r²SCAN+rVV10 gives SnBr4 adsorbed on bare Cu(111) (coverage 1.14 per nm², reacted: split into SnBr2 (on Cu) and 2 × Br (on Cu), 2 Br-Sn bonds opened) a shortest Sn-Cu bond length between adsorbate and surface of 2.60 Å and a shortest Br-Cu bond length between adsorbate and surface of 2.49 Å.